Computed values

Formula	Symmetry	Case	Functional	Result
RhMnAs	P6̄2m	-	r²SCAN	mass density 8.58 g cm⁻³; formation energy with respect to competing phases -19 meV/atom; cohesive energy per atom 4.36 eV/atom; DOS at the Fermi level 0.54 per eV per atom
AlIrTh	P6̄2m	-	RPBE	RPBE-calculated adsorption energy E_ads for CO -1.513 eV
delafossite FeCuO₂	-	-	a learned potential, on slabs that it relaxed and DFT didn't	Wulff-averaged surface energy from slabs optimized by a machine learning interatomic potential without DFT relaxation 0.97 J/m^2; fractional contribution of the dominant facet family to the Wulff surface area, using MLFF-relaxed rather than DFT-relaxed slabs 88 %; flatness of the Wulff construction from slabs optimized with a machine-learned interatomic potential and not with DFT 1; elongation of the equilibrium crystal shape from slabs relaxed with a machine-learned potential rather than DFT 1.854; Wulff shape sphericity (MLIP-relaxed slabs, no DFT relaxation) 0.81
WCd₈Hg₃Te₁₂	P1	(101) surface	r2SCAN+rVV10	surface energy 0.28 J/m^2